Compound	System	Theory	Remark	In, Ga and H hyperfine-induced ESR width (SD of the full spectrum about its centre) [mT]	rms EPR linewidth ΔB$_{rms}$ (whole pattern, In, Ga and H hyperfine structure, top-contributing nucleus left out) [mT]	Spin-density participation ratio normalised to a cell of about 170 atoms
amorphous InGaZnO4	O vacancy (charge +1; the missing O was bonded to 3 In and 1 Zn; nearest metals In at 2.1 Å, In at 2.3 Å, In at 2.4 Å, Zn at 2.4 Å and Zn at 3.0 Å)	LAK on r2SCAN geometries	not checked against measurements; a learned potential made the glass; it may ionize in a larger cell; this form is never the stable one in HSE06	333.7	49.3	0.061